Calculated properties

surface dissociation step Al(C2H5)2Cl* + * → Al(C2H5)2* + Cl* on Al/Co-terminated CoAl(110)
functional: r2SCAN+rVV10//rev-vdW-DF2
remark: the same calculation in rev-vdW-DF2 missed its lab check; the slab's lower magnetic state isn't used
barrier height from the adsorbed reactant to the transition state: 0.06 eV
TS energy vs. gas-phase reactant: -1.93 eV

CH2NH2(a) → CH2(a) + NH2(a), θ-CuAl2(001), Al termination
functional: rev-vdW-DF2
remark: this method missed its lab check
barrier height from the adsorbed reactant to the transition state: 1.26 eV

CHCC* → CH* + C2* on Al/Ir-terminated IrAl(110)
functional: optB88-vdW//rev-vdW-DF2
remark: the same calculation in rev-vdW-DF2 missed its lab check
barrier height from the adsorbed reactant to the transition state: 0.95 eV

Mo(NH2)Cl2(ad) → Mo(NH)Cl2(ad) + H(ad) on β-Mo2N(001) (Mo/N-terminated)
functional: r2SCAN+rVV10//rev-vdW-DF2
remark: the same calculation in rev-vdW-DF2 missed its lab check
barrier height from the adsorbed reactant to the transition state: 1.71 eV

the reaction HCHO* → CH2* + O* on Si-terminated hexagonal MoSi2(10-11)
functional: RPBE//rev-vdW-DF2
barrier height from the adsorbed reactant to the transition state: 1.20 eV
TS energy vs. gas-phase reactant: -0.15 eV

the reaction TiCpCl3* → TiCl3* + (Cp)* on Si-terminated C54-TiSi2(111) precovered with 8.8 Cl per nm², 1.36 nm² cell
functional: RPBE//rev-vdW-DF2
remark: the surface itself rearranges; the layer rearranges into a lower form than its reference; counts from the reactant's rearranged layer; the top may be too high, as its layer is in a higher form than the reactant's; the search may have missed a lower arrangement of the layer; may include a further rebuilding of the surface; a lower path may have been missed; only an estimate, as no saddle converged; the reactant is unbound in this method, so this means little
barrier height from the adsorbed reactant to the transition state: 4.58 eV

decomposition of adsorbed SiH2N(C(CH3)(NCH(CH3)2))(CH(CH3)2) to adsorbed N,N'-diisopropylacetamidinate and adsorbed SiH2 on Cu(111), iPr-amd: N,N'-diisopropylacetamidinate
functional: rev-vdW-DF2
remark: this method missed its lab check
barrier height from the adsorbed reactant to the transition state: 0.77 eV

the reaction CH2CH* → CH2C* + H* on Si-terminated tetragonal WSi2(112)
functional: r2SCAN+rVV10//rev-vdW-DF2
remark: the same calculation in rev-vdW-DF2 missed its lab check; the barrier may be too low, as DFT didn't follow the whole path
barrier height from the adsorbed reactant to the transition state: 1.08 eV

SiClI* → SiI* + Cl* on the Si-terminated CoSi2(111) surface
functional: rev-vdW-DF2
remark: this method missed its lab check
barrier height from the adsorbed reactant to the transition state: 0.66 eV

cyclo[CH(O)CHCHCHCH]* → C5H5* + O* on the Ru(0001) surface
functional: r2SCAN+rVV10//rev-vdW-DF2
remark: the same calculation in rev-vdW-DF2 missed its lab check
barrier height from the adsorbed reactant to the transition state: 0.25 eV

CH3N(ads) → CH2N(ads) + H(ads) on the Co(0001) surface
functional: RPBE//rev-vdW-DF2
barrier height from the adsorbed reactant to the transition state: 0.87 eV

the reaction SiH3F* → SiH3* + F* on Mo(321)
functional: r2SCAN+rVV10//rev-vdW-DF2
remark: the same calculation in rev-vdW-DF2 missed its lab check; it probably has a faster way to split; only an estimate, as no saddle converged
barrier height from the adsorbed reactant to the transition state: 0.71 eV
TS energy vs. gas-phase reactant: -1.98 eV

the reaction CHOH* → COH* + H* on Rh(111)
functional: RPBE//rev-vdW-DF2
barrier height from the adsorbed reactant to the transition state: 0.07 eV

surface dissociation step CH3C(C)N* + * → CH3CC* + N* on Al/Ni-terminated NiAl(110)
functional: optB88-vdW//rev-vdW-DF2
remark: the same calculation in rev-vdW-DF2 missed its lab check
barrier height from the adsorbed reactant to the transition state: 1.18 eV

surface dissociation step CH3CCHC* + * → CH2CCHC* + H* on Ni/Si-terminated NiSi(111)
functional: rev-vdW-DF2
remark: this method missed its lab check
barrier height from the adsorbed reactant to the transition state: 1.29 eV

the reaction CH2NH* → CHNH* + H* on Si-terminated IrSi(011) (axes b < a < c)
functional: rev-vdW-DF2
remark: this method missed its lab check
barrier height from the adsorbed reactant to the transition state: 0.42 eV
TS energy vs. gas-phase reactant: -1.28 eV